Task: estimate the r2SCAN with HSE06 band edges result for scandium on the calcium site in CaSc₂S₄ (Pnma).
Answer: ZPL (h⁺ capture at q = 0) 1.94 eV, relaxation energy E_rel (hole capture, initial charge 0) 0.22 eV, emission peak energy for radiative hole capture in charge state 0 1.72 eV and PL band width W(300 K) for hole capture by the 0 state 0.25 eV

Task: estimate the hybrid DFT (HSE06) result for a zinc dopant on an aluminum site complexed with a vacant aluminum site in corundum (alumina) (remark: Zn_Al–v_Al(0) can rearrange into a lower defect; Zn_Al–v_Al can rearrange into a lower defect).
Answer: trap level E_t − E_v (0/−1) 1.44 eV and trap depth E_c − E_t (0/−1) 6.67 eV

Q: What does r2SCAN+rVV10 give for a (100) slab of CH₃CoNa₃O₇P₂ (P2₁/m) (O (out of PO) termination above 2 H, C, P (out of PO) and Na, from the bulk band edges)?
A: The ionisation energy is 4.65 eV.

Task: estimate the r2SCAN+rVV10 result for the (110) surface of CsP7 (Pbcm) (ending in P over 3 P (out of 7 P), half a plane of P, 2 P, 2 P, half a plane of P, 4 P (out of 7 P) and 2 Cs, from the bulk band edges).
Answer: CBM depth below vacuum 4.37 eV

Task: estimate the hybrid DFT (HSE06) result for the (11-20) surface of ZnTi(SO4)3 (R3c) (ending in 3 O over O, S and S2O3, from the bulk band edges).
Answer: ionisation energy 10.79 eV

Task: estimate the DFT (r2SCAN) result for La at infinite dilution in NbMn₂ Laves phase (remark: it replaces Nb; with a chemical potential of -0.17 eV for the replaced atom).
Answer: E_sol relative to the pure solute element 1.81 eV

Q: What does r2SCAN+rVV10 with HSE06 band edges give for N on Te's site in AgAl3As2Te2 (P-4m2) (in the growth that favours it most)?
A: The defect formation energy at mid-gap is 2.33 eV.

Q: What does DFT (r2SCAN) give for a (101̄0) slab of Ba₃CaBi₂O₉ (P3̄m1) (a half layer of O termination above BaBiO, 2 O and BaCaO)?
A: The work function Φ is 4.00 eV.

Task: estimate the DFT (r2SCAN) result for a (010) slab of Hf₃Mn₂Ga₆ (Pmmn) (Ga termination above Hf).
Answer: work function Φ 4.43 eV

Task: estimate the hybrid DFT (HSE06) result for a vacant phosphorus site in RhSbP (P2₁/c).
Answer: trap level E_t − E_v (0/−1) 0.00 eV and trap depth E_c − E_t (0/−1) 0.73 eV

Task: estimate the r2SCAN+rVV10 result for Mn₃VTe₈ (R3̄m).
Answer: volume 26.9 Å³/atom

Q: What does r2SCAN with HSE06 band edges give for a vacant sodium site in RbNa₂BO₃ (Pmmn) (in the growth that favours it most) (remark: further charges may be stable)?
A: The defect formation energy at mid-gap is -0.20 eV.